First-principles data

Crystal & Space group & Theory & Calculated energy band gap [eV] \\
\hline
Y2(O2)3 & R-3c & r2SCAN & 4.11 \\
rhombohedral Cu2Mg11S12 & R-3m & DD-r²SCANH with spin-orbit coupling & 3.31 \\
diamond-cubic Ge & - & HSE06 & 0.77 \\
gamma-Ni2SiO4 & - & HSE06 & 5.06 \\